| Formula | Symmetry | Case | Theory | Remark | Result |
|---|---|---|---|---|---|
| BaSn5Te6 | #12 | - | HSE | doubtful | electron effective mass 0.14 electron masses |
| Y3RuIn3Ge2 | P-62m | (10-10) surface, 18.8 Å film | PET-OMAD-S (machine-learned potential) | - | surface energy 1.10 J/m² |
| Hf2ZnIn | #123 | - | PET-OMAD-S (machine-learned potential) | - | elastic constant C44 72.09 GPa; Poisson's ratio (Hill average) 0.302; longitudinal speed of sound in a polycrystal 3.830 km/s; transverse speed of sound in a polycrystal 2.040 km/s; elastic Debye temperature 253.8 K |
| Pt7Cu | Fm-3m | Ni substituting for Pt (next to 12 Pt), 1 in 28 | BEEF-vdW | - | substitution energy -0.07 eV |
| ScRhAu2 (100) | #139 | 9.7 Å slab | GGA-PBEsol | - | work function 4.44 eV |
| Mg3La2Zn3 | R3m | - | WC | - | density of states within about 0.4 eV of the Fermi level 0.466 states/eV per atom |
| NbVP8 | #5 | - | mBEEF | - | density of states within about 0.4 eV of the Fermi level 0.436 states/eV per atom |
| Sr4Pt3P | Pmm2 | Na substituting for Sr (next to 4 P and 3 Pt), 1 in 16 | GAM | doubtful: it includes the strain energy of another functional's geometry | substitution energy 0.49 eV |
| ordered W0.8Mo0.2S1.4Se0.6 | #8 | neutral W(i) defect, 30-atom supercell, referenced to the pure elements | r²SCAN | doubtful: it includes the strain energy of another functional's geometry | formation energy 4.36 eV |
| ScPtAu | I4mm | neutral Au vacancy, 27-atom cell | SG4 | - | density of states within about 0.4 eV of the Fermi level 0.502 states/eV per atom |
| K4BeAs2 | #166 | Te(As) defect, 1/8 substitution | HSE | doubtful: it includes the strain energy of another functional's geometry | substitution energy 0.11 eV |
| Ta5Si3 | Fmmm | Co substituting for Si (site 1 of 3), 1 in 12 | r²SCAN | doubtful | substitution energy 1.85 eV |
| Hf3Zn3N | Fd-3m | B substituting for N, 1 in 4 | MACE-MPA-0 (machine-learned potential) | - | substitution energy 2.66 eV |
| Al2SbBi (110) | #122 | 13.3 Å slab | sX-LDA | - | ionization energy 4.89 eV |
| KCN | #9 | - | HSE | - | calculated smallest direct gap 7.224 eV |
| Al2Te5 | #12 | ultrathin sheet, 1 ML | HISS+SOC | - | calculated band gap 1.96 eV |
| ScSb (11-20) | #194 | 6.1 Å slab | HSE | doubtful: this k-mesh is coarse for a metal | electron affinity 4.07 eV |
| pyrite-type SnN2 | - | - | HSE | - | volume 10.8 Å³ per atom |
| Ga6AlN3P4 | #160 | - | r²SCAN | - | lattice constant a 3.578 Å; lattice constant c 61.54 Å |
| Hf2PdCu2 (100) | #127 | 13.6 Å slab | GGA-PBEsol | - | density of states within about 0.2 eV of the Fermi level 0.847 states/eV per atom |
| Ca2ScRh7P3 | #119 | - | LDA | - | density of states within about 0.4 eV of the Fermi level 0.633 states/eV per atom |
| Mg2PbS3 | P-3m1 | (11-20) surface, 3.8 Å film | HLE17 | - | ionization energy 6.89 eV |
| CuRh2Sn2 | #51 | neutral Cu(Rh) defect (11-fold site), simulation box of 30 atoms | r²SCAN | - | density of states within about 0.4 eV of the Fermi level 0.409 states/eV per atom |
| ScOsGe | #189 | - | r²SCAN | - | density of states within about 0.4 eV of the Fermi level 0.249 states/eV per atom |